Calculated properties

HSE run on AlGa3P3Sb (space group P3m1, #156), +3% biaxial strain in the (10-10) plane (remark: doubtful: the step to a band edge, which was taken from another method's bands, may not hold here) finished: calculated band gap = 0.00 eV
r²SCAN run on Al2AsSb (space group R3m, #160), -2% uniaxial strain along [11-20] finished: calculated band gap = 0.80 eV
GLLB-SC run on 4H-SZn, +0.5% biaxial strain in the (0001) plane finished: calculated band gap = 3.95 eV; vs expt.: unstrained SZn (4H, P63mc): band gap 3.85 eV
mBJ run on AlInSe3 (space group C2/m, #12) finished: calculated band gap = 0.97 eV